{"formula": "rhombohedral AlSiS", "sg": "#166", "xc": "optB88-vdW", "formation energy [eV per atom]": -0.74}
{"formula": "monoclinic In5Al3As8", "sg": "#8", "xc": "HSE06", "volume [Å³ per atom]": 26.2}
{"formula": "rhombohedral LaNiZnGe", "sg": "#160", "xc": "PET-OMat-S (machine-learned potential)", "shear modulus (Hill average) [GPa]": 31.27, "Young's modulus (Hill average) [GPa]": 82.91, "elastic constant C11 [GPa]": 135.8, "elastic constant C12 [GPa]": 68.82, "elastic constant C13 [GPa]": 56.40, "elastic constant C33 [GPa]": 95.39}
{"formula": "trigonal YHgO6I", "sg": "#149", "xc": "HSE06", "calculated band gap [eV]": 2.97}
{"formula": "monoclinic LiHgI3", "sg": "#12", "xc": "r2SCAN+D3(BJ)", "lowest optical phonon at the zone centre (negative if imaginary) [cm⁻¹]": 16.20}
{"formula": "Mn2VO4", "sg": "C2/m", "case": "on the lattice of Zn2VO4", "xc": "r2SCAN", "remark": "doubtful: this method may have relaxed the cell to another structure than the given one", "lowest optical phonon at the zone centre (negative if imaginary) [cm⁻¹]": 109.1}
{"formula": "rhombohedral AgCuCl6", "sg": "#148", "xc": "HSE06", "volume [Å³ per atom]": 23.2}
{"formula": "Zn5S4Te", "sg": "I-4", "xc": "OFR2", "hole mass (harmonic mean over directions) [m_e]": 0.380}
{"formula": "cubic Fr2KYI6", "sg": "#225", "xc": "PBEsol", "remark": "doubtful", "hole mass (harmonic mean over directions) [m_e]": 1.191}
{"formula": "monoclinic silver tantalate", "sg": "#12", "case": "(010) biaxial strain, ε = -1.6%", "xc": "r2SCAN", "longest distance from O to its first shell of neighbours [Å]": 2.253, "strain normal to the (010) plane [%]": 1.686}
{"formula": "YAu2Si2", "sg": "I4/mmm", "xc": "r2SCAN", "bulk modulus [GPa]": 128}
{"formula": "cubic Rh3Al", "sg": "#221", "xc": "LDA", "formation energy [eV per atom]": -0.44}